Computed values

Within r2SCAN molecular dynamics, the recoil ejection of Si from the surface of Si(100)-(2×1) with Cl-saturated dimers (1 Cl on each dimer Si) (Si given 13.44 eV along the outward surface normal, 4 Si-Si bonds to the rest of the surface, Δz = 3.15 Å below the highest atom, 1.18 nm² cell, 0 K, single run) is found to have a rise of the Si (at 203.5 fs) of 6.51 Å.